- NaAlSiO4 [I-4]: PBEsol formation energy from the elements -2.81 eV per atom; vs experimental value: NaAlSiO4 (carnegieite): formation enthalpy = -2104.3 kJ/mol (298 K)
- ordered Al₀.₅In₀.₅AgO₂ [P-3m1, no. 164]: PBEsol G_VRH 39.83 GPa, E_VRH 109.2 GPa, elastic constant C11 200.2 GPa, elastic constant C12 85.26 GPa, elastic constant C13 88.91 GPa
- Ni₂InSn [P6₃/mmc, no. 194]: PBEsol min. optical phonon freq. at Γ (imag. as negative) 70.10 cm-1, ab-plane electron-phonon resistivity at 300 K 6.322 uOhm cm, c-axis electron-phonon resistivity at 300 K 14.38 uOhm cm, electron-phonon coupling constant λ 0.168, electron mean free path λ (300 K) 16.89 nm
- HfAuMg2 [F-43m]: vdW-DF3-opt2 theoretical band gap 0.00 eV
- ordered TiWGe₀.₅Si₀.₅ [P4mm, no. 99]: MACE-MPA-0 (machine-learned potential) (remark: doubtful: the cell is unstable against strain in DFT) elastic constant C11 238.3 GPa, elastic constant C12 284.7 GPa, elastic constant C13 160.1 GPa, elastic constant C33 419.1 GPa, elastic constant C44 98.12 GPa
- Al8P7As [F-43m]: r2SCAN+D4 reciprocal of the direction-averaged inverse hole effective mass 0.348 m_e
- ordered PbSe₀.₅Te₀.₅ [R-3m, no. 166], -3% equibiaxial strain in (0001): GFN1-xTB (tight binding) min. optical phonon freq. at Γ (imag. as negative) -64.60 cm-1
- PbGe₂Si₅ [I-42m, no. 121]: HSE06 min. optical phonon freq. at Γ (imag. as negative) 80.62 cm-1